Simulation summary

crystal	symmetry	system	method	surface energy [J/m2]
Fe3Ni2	P4/mmm	(103) slab	DFT (r2SCAN)	2.52